4H-silicon carbide, fluorine-for-carbon substitution complexed with antisite carbon on the silicon sublattice (FC–CSi), 4H polytype, charge +2, spin 1/2, on the hexagonal site of Si and the quasi-cubic site of C, about Cs symmetry, nucleus: Si with 4 C at 1.89 to 1.97 Å, 3.16 Å from the atom with the most spin by PBEsol on HSE06 geometries (remark: the isotropic part lacks core polarization) => isotropic hyperfine interaction with the ²⁹Si nucleus -129 MHz, ²⁹Si dipolar hyperfine coupling T (A∥ = a<sub>iso</sub> + 2T) -4.35 MHz
monoclinic ZrO2 (P21/c), Ga on Zr's site next to Ta on Zr's site, charge 0, atom: Ta with 7 O at 1.94 to 2.28 Å, part of the defect by HSE06 ΔSCF on r²SCAN geometries (remark: such values missed their lab check, which had only other elements; the frozen core may make Ta's shifts 10 to 20% too large) => Ta 4f core-level binding energy shift relative to substitutional Ta on the Zr site in charge state +1 -0.39 eV
cubic zinc selenide, missing selenium atom (VSe), total magnetization (μB): 0 for q = +2, 1 for q = +1 by DD-r²SCAN (remark: one charge is never the lowest (negative U); one vibration describes it poorly; from an extrapolated curve; such barriers missed their lab check, and real ones can be far lower) => classical barrier for electron capture at charge state +2 (configuration-coordinate diagram) 0.00 eV, Marcus barrier for electron capture in charge state +2 0.01 eV, classical barrier to hole trapping by the defect in charge state +1, from configuration-coordinate curves 0.23 eV, hole capture barrier from Marcus theory (initial charge state +1) 0.32 eV
amorphous In-Zn mixed oxide with a molar In-to-Zn ratio of 1:1, Zn atom (bonded to 4 O; 2.62 Å from the defect) at an O vacancy with one H 2.0 Å away (charge -1; as H on metal; the missing O was bonded to 3 In and 1 Zn; the metals nearest to the vacant site are Zn at 1.5 Å, In at 2.0 Å, In at 2.3 Å, In at 2.8 Å and In at 3.0 Å) by r²SCAN (remark: such values missed their lab check; a learned potential made the glass; it may ionize in a larger cell; metals trap two of the electrons, and in HSE06 such forms are almost never as stable as charge +1; the sign means little, as η is near 1) => ⁶⁷Zn quadrupole coupling constant (C_Q) -12.3 MHz, EFG asymmetry parameter η 0.92